DFT results

Task: estimate the r²SCAN result for a silver dopant on a palladium site (12-fold site) in Pd5Al2 (#15) (1/20 substitution).
Answer: substitution energy 0.73 eV

Task: estimate the PBEsol result for a selenium dopant on a tellurium site in Sr2TeH2 (#139) (1/9 substitution).
Answer: substitution energy -0.31 eV

Q: What does PBEsol give for a copper dopant on a cobalt site in TiFeCo4 (#216) (1/16 substitution) (remark: doubtful)?
A: The substitution energy is 0.51 eV.

Q: What does LDA give for a hydrogen dopant on an oxygen site (6-fold site) in Ba3SrNb2O9 (#164) (1/18 substitution) (remark: doubtful: it includes the strain energy of another functional's geometry)?
A: The substitution energy is 4.93 eV.

Q: What does WC give for Cd substituting for La (site 2 of 2) in La2W2O9 (P-1) (1 in 4) (remark: doubtful: it includes the strain energy of another functional's geometry)?
A: The substitution energy is 9.00 eV.

Q: What does HSE06 give for a sulfur dopant on a selenium site (3-fold site) in Co4InSe8 (#119) (1/16 substitution)?
A: The substitution energy is -0.02 eV.

Q: What does LDA give for an antimony dopant on a silicon site (site 2 of 2) in Pt4Ni2GeSi2 (#6) (1/8 substitution) (remark: doubtful: it includes the strain energy of another functional's geometry)?
A: The substitution energy is 2.43 eV.

Task: estimate the HSE06 result for Sc substituting for Mg in MgB4 (Pnma) (1 in 8) (remark: doubtful: it includes the strain energy of another functional's geometry).
Answer: substitution energy -0.71 eV